formula	symmetry	system	theory	remark	result
one Ni atom on free-standing monolayer GaSe with one Se vacancy in the upper face	-	-	r2SCAN+rVV10	not checked against measurements	penetration barrier through the sheet from the most stable site 2.55 eV
Ge–Ge bond cleavage in Ge(GeH3)(OH)2-GeH3 (Ge cluster model) by H2O, assisted by NH3, in aqueous solution	-	with 3 extra explicit water molecules and 1 M etchant, via an associative route	ωB97M-V/SMD//B3LYP-D4	this method missed its lab check	electronic energy of the entrance-channel complex relative to the separated-reactant asymptote -46.3 kJ/mol; electronic energy of TS1 (Ge–O bond formation and H transfer) relative to the separated reactants -7.8 kJ/mol; first-intermediate (adduct) electronic energy relative to the free reactants -17.7 kJ/mol; Eel(TS2, Ge–Ge breaking) − Eel(separated reactants) 29.1 kJ/mol; Eel(INT2, bond cleaved, new group on the center) − Eel(separated reactants) 13.6 kJ/mol; electronic energy of the third transition state (hydrogen transfer) with respect to the separated reactants 49.5 kJ/mol
In-Ga-Zn oxide (amorphous, 2:1:2 metal atomic ratio)	-	Zn atom (bonded to 5 O; to 4 O without the defect; 2.63 Å from the defect) at interstitial H (charge -1; as a hydroxyl; nearest metals Zn at 2.3 Å, Ga at 2.5 Å, Ga at 2.5 Å, Zn at 2.6 Å and Zn at 2.8 Å)	r²SCAN	not checked against measurements; a learned potential made the glass; metals trap two of the electrons, and in HSE06 such forms are almost never as stable as charge +1; without the cell's charged background, about 0.2 eV higher per unit of positive charge; with the core hole its sign may differ	initial-state Zn 1s core-level binding energy shift relative to the Zn average in the defect-free film -0.01 eV; initial-state zinc 1s core-electron binding energy minus that of the same atom without the defect -0.21 eV
rock-salt MgO supercell with 4 of its 16 Mg atoms replaced by Be	-	one quasi-random cell, (111) film clamped to the lattice of NbN, space group P1, pseudocubic axes a ≤ b ≤ c	PBEsol on r2SCAN+rVV10 geometries	not checked against measurements; the rock-salt cell is probably only metastable; the rock-salt cell is far from its ideal form; for one orientation of the dopants	⟨Z*aa⟩ of Be 1.80 e; average Born dynamical charge of Be along b 1.88 e; mean Z*cc(Be) 1.75 e; ⟨Z*aa⟩ of Mg 1.82 e; average Born dynamical charge of Mg along b 1.80 e; mean Z*cc(Mg) 2.02 e
otherwise H-terminated Si(110)	-	band of the antisymmetric deformation of SiH3 bonded to Si (2 modes per cell) at the reacting site before the step Si2H5* → SiH* + SiH4(g) (at two bonded surface atoms (Si-Si2H5 and Si-H)), A_cell = 1.3 nm²	GGA-PBEsol	not checked against measurements; rough, from few k-points	integrated IR absorption intensity per cell, summed over both in-plane polarisations 68 km/mol
alpha-As2Te3	C2/m	interstitial H	r2SCAN+rVV10 with HSE06 band edges	a lower state may be missing; spin-orbit coupling matters here, and is left out; this method missed its lab check	(1+/1−) CTL above the VBM 0.46 eV; (1+/1−) CTL below the CBM 0.30 eV
clean W(110)	-	reaction MoO2Cl2 → MoO2Cl* + Cl* at a full inhibitor layer of 3-hexyne (bound by hexyne → C6H9* + ½ H2; 3.4 per nm²), 1.48 nm² periodic slab, gas held at 10 Pa	transition-state theory on rev-vdW-DF2//r2SCAN+rVV10	not checked against measurements; from a constrained structure, not a true saddle; the product can fall back, so it assumes a further step that takes 1 s; the top may be a constrained point on the way into the layer; with estimated vibrations	log10(r_net / s⁻¹) per site at 250 °C, competing reactions neglected -3.1; log10(r_net / s⁻¹) per site at 400 °C, competing reactions neglected -4.1; log10(r_net / s⁻¹) per site at 550 °C, competing reactions neglected -5.9
gas-phase dissociation MoO2(NEtMe)⁻ → MoO(NEtMe)⁻ + O	-	-	ωB97M-V//ωB97X-D3(BJ)	not checked against measurements	dissociation energy at 0 K 7.27 eV
InGaZnO4 in the amorphous state	-	O atom (bonded to 1 Ga and 2 Zn; to 2 Ga and 2 Zn without the defect; 3.96 Å from the defect) at interstitial H (charge -1; as H on metal; nearest metals Zn at 1.7 Å, Zn at 1.8 Å, In at 2.2 Å, Zn at 2.5 Å and In at 3.2 Å)	HSE06 on r2SCAN geometries	such values missed their lab check; a learned potential made the glass; usually not the lowest form at this charge	¹⁷O NMR quadrupolar coupling parameter C_Q -3.55 MHz
the reaction Ni(CH2CHCH2)2* → Ni(CH2CHCH2)(CH2CHCH)* + H* on Ni(111)	-	-	harmonic transition-state theory on optB88-vdW//rev-vdW-DF2	the same calculation in rev-vdW-DF2 missed its lab check on barriers; it probably has a faster way to split	log10 kf(200 °C) in s⁻¹ 8.6; log10 kf(300 °C) in s⁻¹ 9.4; log10 kf(400 °C) in s⁻¹ 10.0; log₁₀(k_−1/s⁻¹), reverse step, per site with θ = 1 for each reacting adsorbate, T = 300 °C 4.2; log₁₀ of the surface reaction probability per collision from the gas phase at 300 °C 0.0
an isolated pair of neutral N and Hg atoms	-	lowest electronic state found, relative to the separate atoms	scalar-relativistic r2SCAN	not checked against measurements	V(r = 1.8 Å) 1.221 eV; V(r = 2 Å) 0.316 eV; V(r = 2.2 Å) 0.029 eV; V(r = 2.4 Å) -0.044 eV
In-Ga-Zn oxide (amorphous, 1:3:2 metal atomic ratio)	-	Zn atom (with a share of the trapped electrons; neighbours O at 1.98, 2.02 and 2.10 Å; nearest metal Ga at 2.47 Å; 1.61 Å from the defect) at an O vacancy holding one H (charge -1; as H on metal; the missing O was bonded to 1 Ga and 3 Zn; nearest metals Ga at 1.6 Å, Zn at 1.6 Å, Ga at 2.0 Å, Ga at 3.2 Å and Ga at 3.3 Å)	r²SCAN	not checked against measurements; a learned potential made the glass; it may ionize in a larger cell; metals trap two of the electrons, and in HSE06 such forms are almost never as stable as charge +1; without the cell's charged background, about 0.2 eV higher per unit of positive charge; with the core hole its sign may differ	initial-state Zn 1s core-level binding energy shift relative to the Zn average in the defect-free film 0.20 eV; initial-state zinc 1s core-electron binding energy minus that of the same atom without the defect 0.72 eV
aluminum nitride (AlN)	P63mc, No. 186	I1 stacking fault on (0001), p = 2×10²⁰ cm⁻³	r²SCAN	-	expansion normal to the fault plane 0.035 angstrom
O2* -> 2 O* on Si-terminated Mo5Si3(110)	-	-	RPBE//rev-vdW-DF2	not checked against measurements	reaction energy at infinite separation of the adsorbed species -4.03 eV
m-hafnium dioxide	-	Ta interstitial, total spin moment of 0 μB in the +1 charge state and 1 μB in the 0 charge state	HISS	this method missed its lab check	(1+/0) CTL above the VBM 5.34 eV; (1+/0) CTL below the CBM 1.24 eV
third transition state in the aqueous cleavage of the Si-N bond of Si(NH2)3-N(SiH3)2 (a cluster model of silicon nitride) by water	-	3 further explicit waters, in pure water, associative path; at this point: Si-N breaks	B3LYP-D4/C-PCM	-	distance between the central Si and the leaving N 2.503 angstrom; imaginary frequency magnitude 148 cm^-1
Mo3Al	Pm-3n	O migration by the interstitial mechanism	RPBE + harmonic transition-state theory on rescaled r2SCAN geometries and vibrations	not checked against measurements	log10 of the diffusion coefficient in m²/s at 100 °C -11.7; log10 of the diffusion coefficient in m²/s at 400 °C -9.3; log10 of the diffusion coefficient in m²/s at 800 °C -8.4; apparent activation energy of the diffusion coefficient at 400 °C 0.37 eV; log10 of the diffusion pre-exponential factor D0 (m²/s) at 400 °C -6.6
gaseous Hf(MeCp)2Me(OMe)	-	name: methoxo(methyl)bis(methylcyclopentadienyl)hafnium	PBE0-D3(BJ)//ωB97X-D3(BJ)	not checked against measurements; more diffuse functions might bind the anion more; the ion is at best metastable	adiabatic electron affinity Eea -0.30 eV; negative-ion vertical detachment energy 0.15 eV
aqueous conversion of [Ta(O2)(OH)3(H2O)2] (distorted pentagonal bipyramidal, singlet, ligand bound by 2 O) to [Ta(O2)(OH)3(H2O)] (octahedral, singlet, ligand bound by 2 O)	-	balanced by liquid water; ligand, in any protonation state: peroxide	LC-ωPBE-D3(BJ)/SMD//B3LYP-D4 with no outer waters	not checked against measurements	ΔG° at 25 °C 7.7 kJ/mol
polar orthorhombic (Pca21) HfO2 with Sr on 3.12% of the cation sites and compensating vacancies on 1.56% of the O sites	-	(111) film, equibiaxial strain -3%, one SQS realization, cell contents Hf31SrO63	GGA-PBEsol	not checked against measurements	tr(ε^S)/3 (static, relative) 21.4; out-of-plane static dielectric constant at fixed strain 23.7; average high-frequency dielectric constant ε∞ 5.11; κ along the long axis a (static, fixed strain) 18.8; static dielectric constant along b at fixed strain 22.1; static dielectric constant along the polar c axis at fixed strain 23.2
beta-Ga2O3	C2/m	C on O's site next to C on O's site, charge -1, spin 1/2, on the O site with 3 Ga at a mean 1.87 Å and the O site with 3 Ga at a mean 1.87 Å, about C2h symmetry, nucleus: O with 3 Ga at 1.83 to 1.95 Å, 3.13 Å from the atom with the most spin, mean of 4 alike	DD-PBE0 on HSE06 geometries	-	¹⁷O isotropic hyperfine coupling constant -12.8 MHz; b(¹⁷O) in A∥ = a + 2b -3.18 MHz; eQV_zz/h at the ¹⁷O nucleus 6.67 MHz; Voronoi atomic spin population ρ 0.019 electrons
Ti7P4	C2/m, No. 12	-	optB88-vdW//rev-vdW-DF2	not checked against measurements	harmonic Gibbs free energy of formation at 200 °C from solid Ti and black phosphorus -1.112 eV per atom; harmonic Gibbs free energy of formation at 300 °C from solid Ti and black phosphorus -1.105 eV per atom; harmonic Gibbs free energy of formation at 400 °C from solid Ti and black phosphorus -1.099 eV per atom
anatase titania	I41/amd, No. 141	Li interstitial, lowest-energy structure on the migration pathway	HSE	not checked against measurements	min eig(Pij), elastic dipole tensor, q = +1, EF − E_VBM = 0 (positive for expansion) 2.7 eV; intermediate principal double-force moment of the defect (elastic dipole, positive = expansive), charge +1, Fermi level at the top of the valence band 5.3 eV; largest principal elastic dipole component, q = +1, Fermi level referenced to and set at the VBM (positive sign for lattice dilation) 5.3 eV
otherwise clean Si(001)-2×1, with its top layer of Ge	-	reaction BCl* → B* + Cl* (decomposition of an adsorbed fragment; the group's Cl moves to a surface Ge atom that is three or more bonds from its site) bridging neighbouring atoms of two dimers in one row (Ge and Ge), 2.36 nm² cell	HSE06-D3(BJ)//r2SCAN+rVV10	r2SCAN+rVV10 missed its lab check on barriers; the surface rearranged as it relaxed	reaction barrier 1.42 eV; activation energy of the reverse reaction 0.36 eV